Calculated properties

Calculations on TiNF (space group No. 14) (non-spin-polarized) with r2SCAN yield a heat of formation of -2.46 eV atom⁻¹.
With r2SCAN+U, we obtain for V₁₄Ti₅O₂₄ (space group No. 164) a heat of formation of -2.58 eV atom⁻¹.
Calculations on CoSbO₆P (space group No. 70) with r2SCAN+U+rVV10 yield a heat of formation of -1.83 eV atom⁻¹.
Calculations on Al₂Be₃B₃P₃O₁₈ (space group No. 190) with HSE06 yield a heat of formation of -2.62 eV atom⁻¹.
Calculations on AlCdSrF₇ (space group No. 64) with r2SCAN yield a heat of formation of -3.58 eV atom⁻¹.
Calculations on Ca3Sc (space group P312) with r2SCAN yield a heat of formation of 0.02 eV atom⁻¹.
With r2SCAN, we obtain for RuCaBa₂Sb₃ (space group No. 1) a heat of formation of -0.96 eV atom⁻¹.
Calculations on MoInO₆ (space group No. 2) with r2SCAN+rVV10 yield a heat of formation of -1.61 eV atom⁻¹.
Calculations on Mo₂MgO₄ (space group No. 227) with HSE06 yield a heat of formation of -1.98 eV atom⁻¹.
Calculations on Zn2AlO2(AsO4) (space group P21/c) with r2SCAN+rVV10 yield a heat of formation of -1.98 eV atom⁻¹.
With r2SCAN+rVV10, we obtain for GaAuHg₂Te₄ (space group No. 121) a heat of formation of -0.19 eV atom⁻¹.
Calculations on Ni₃VP₃ (space group No. 11) with r2SCAN+rVV10 yield a heat of formation of -0.59 eV atom⁻¹.
With r2SCAN+rVV10, we obtain for YInHfTe5 (space group P31m) a heat of formation of -0.97 eV atom⁻¹.
Calculations on ScSrO (space group No. 10) with r2SCAN yield a heat of formation of -2.10 eV atom⁻¹.
Calculations on Ta₂TiO₇ (space group No. 14) with r2SCAN+rVV10 yield a heat of formation of -3.20 eV atom⁻¹.
With r2SCAN+rVV10, we obtain for AgC₂Sb (space group No. 11) a heat of formation of 0.99 eV atom⁻¹.
With r2SCAN, we obtain for Ni₅Mn₃Nb (space group No. 146) a heat of formation of -0.09 eV atom⁻¹.
With r2SCANh, we obtain for Sc2IrO6 (space group P-31m) a heat of formation of -2.30 eV atom⁻¹.
With r2SCAN, we obtain for TaNi₂Si (space group No. 26) a heat of formation of -0.52 eV atom⁻¹.
With r2SCAN, we obtain for Fe₃VScLu (space group No. 198) a heat of formation of -0.10 eV atom⁻¹.
Calculations on Al₂Mn₃VC₂ (space group No. 194) with r2SCAN yield a heat of formation of -0.27 eV atom⁻¹.
With r2SCAN, we obtain for Zn₅Ta₃Ba (space group No. 187) a heat of formation of 0.09 eV atom⁻¹.
Calculations on ZrAl₂N₃ (space group No. 156) with r2SCAN yield a heat of formation of -1.71 eV atom⁻¹.
Calculations on BaTeO₆S (space group No. 14) with r2SCAN+rVV10 yield a heat of formation of -2.01 eV atom⁻¹.
With r2SCAN+rVV10, we obtain for ZrW2O7 (space group P21/c) a heat of formation of -2.67 eV atom⁻¹.
With r2SCAN+rVV10, we obtain for VCu₃S₃ (space group No. 1) a heat of formation of -0.53 eV atom⁻¹.
Calculations on MoCs₂Cl₆ (space group No. 225) with r2SCAN+U+rVV10 yield a heat of formation of -1.76 eV atom⁻¹. Experimentally, it has a formation enthalpy of -1512 kJ/mol (single crystal, 298 K).
With r2SCAN+rVV10, we obtain for PNO₅ (space group No. 4) a heat of formation of -1.17 eV atom⁻¹.
Calculations on Mg2PtAs (space group P63/mmc) with r2SCAN yield a heat of formation of -0.51 eV atom⁻¹.
Calculations on Sc₃LuO₆ (space group No. 146) with r2SCAN yield a heat of formation of -3.81 eV atom⁻¹.
With HSE06, we obtain for LiLuN₄O₁₂ (space group No. 82) a heat of formation of -0.92 eV atom⁻¹.
Calculations on RhCoAs (space group No. 62) with PBEsol yield a heat of formation of -0.22 eV atom⁻¹.